Compound, Method, Remark, Result, measured
Ba5Sb4 (100) [Cmce] covered by LaBi (100) [Fm-3m], r2SCAN+rVV10 with HSE06 band edges, this method failed a lab check: a barrier's change between two metals on one substrate, electron barrier height 0.323 eV; hole barrier height 0.391 eV, -
Cu3TaS4 (100) [P-43m] covered by Cu (100) [Fm-3m], r2SCAN+rVV10 with HSE06 band edges, this method failed a lab check: a barrier's change between two metals on one substrate, electron barrier height 0.910 eV; hole barrier height 1.94 eV, -
InSb (111)A [F-43m] covered by CoSn (0001) [P6/mmm], r2SCAN+rVV10 with HSE06 band edges, this method failed a lab check: a barrier's change between two metals on one substrate, electron barrier height -0.107 eV; hole barrier height 0.195 eV, -
Cmcm Y3Ge4(001) on Cmc21 Ge2ON2(100), r2SCAN+rVV10 with HSE06 band edges, this method failed a lab check: a barrier's change between two metals on one substrate, electron barrier height 1.07 eV; hole barrier height 3.39 eV, -
"Si (001) contacted by WSi2, with Sn segregated at the interface", r2SCAN with HSE06 band edges, this method failed a lab check: a barrier's change on adding atoms, electron barrier height 0.591 eV; hole barrier height 0.528 eV, -
CuCl (110) [F-43m] covered by MoO2 (10-1) [P21/c], r2SCAN+rVV10 with HSE06 band edges, this method failed a lab check: a barrier's change between two metals on one substrate, electron barrier height 1.54 eV; hole barrier height 0.828 eV, -
BN (0001) [P63/mmc] covered by PdCu3 (111) [Pm-3m], r2SCAN+rVV10 with HSE06 band edges, this method failed a lab check: a barrier's change between two metals on one substrate, electron barrier height 2.79 eV; hole barrier height 2.73 eV, -
Hf2Si on SiGe(001), r2SCAN with HSE06 band edges, -, electron barrier height 0.534 eV; hole barrier height 0.501 eV, -
"LuVO4 (100) [I41/amd] covered by MoTe2 (001) [P21/m], lattice match 2", r2SCAN+rVV10 with HSE06 band edges, this method failed a lab check: a barrier's change between two metals on one substrate, electron barrier height 0.685 eV; hole barrier height 3.74 eV, -
PbTiO3 (100) [P4mm] covered by ThN (100) [Fm-3m], r2SCAN+rVV10 with HSE06 band edges, this method failed a lab check: a barrier's change between two metals on one substrate, electron barrier height 0.248 eV; hole barrier height 2.61 eV, -
Fm-3m Pb(111) on R-3 Te4O9(0001), r2SCAN+rVV10 with HSE06 band edges, this method failed a lab check: a barrier's change between two metals on one substrate, electron barrier height 0.272 eV; hole barrier height 3.35 eV, -
V (110)/1L-PdSe2 junction, r2SCAN+rVV10 with HSE06 band edges, "the sheet didn't stay whole; this method failed a lab check: a barrier's change between two contacts, against spectra", electron barrier height 1.10 eV; hole barrier height 1.14 eV, -
In (101) bonded to ZnO (10−10), r2SCAN+rVV10 with HSE06 band edges, -, electron barrier height -0.125 eV, In on ZnO: Schottky barrier for electrons 0.3 eV (300 K)
MgMoN2 (10-12) [P63/mmc] covered by LaS (100) [Fm-3m], r2SCAN+rVV10 with HSE06 band edges, this method failed a lab check: a barrier's change between two metals on one substrate, electron barrier height 1.15 eV; hole barrier height 0.129 eV, -
Fm-3m Al(100) on P213 FeSi(100), r2SCAN+rVV10 with HSE06 band edges, this method failed a lab check: a barrier's change between two metals on one substrate, electron barrier height 0.781 eV; hole barrier height 0.675 eV, -
P4/mbm Ta3B2(100) on Fm-3m Rb2Te(110), r2SCAN+rVV10 with HSE06 band edges, this method failed a lab check: a barrier's change between two metals on one substrate, electron barrier height 0.542 eV; hole barrier height 1.98 eV, -